KHgP (P6_3/mmc)
functional: r²SCAN
modulus of elasticity in shear: 21 GPa
E: 53 GPa

CeIrIn (P-62m)
functional: GGA-PBE
modulus of elasticity in shear: 33.2 GPa
E: 91 GPa